HSE run on Ca2SnO4 (dicalcium stannate) (Pbam), (111) surface, outermost layer 2 O, subsurface CaO, from the bulk band edges finished: electron affinity = 1.7 eV
r²SCAN run on IrP3O9 (P-1), (010) surface, outermost layer a half layer of O, subsurface a half layer of Ir, a half layer of O and O, from the bulk band edges finished: electron affinity = 5.2 eV
HSE run on Ca2NiRuO6 (C2/m), (20-1) surface, outermost layer a half layer of O, subsurface a half layer of Ru, a half layer of O and Ca, from the bulk band edges finished: electron affinity = 5.7 eV
HSE run on BaLaCuTe3 (Pnma), (101) surface, outermost layer Cu, subsurface Te and Te, from the bulk band edges finished: electron affinity = 4.2 eV